crystal	symmetry	functional	enthalpy of formation [eV/atom]
Be2TiGeO6	R3	MACE-MPA-0 (machine-learned potential)	-2.43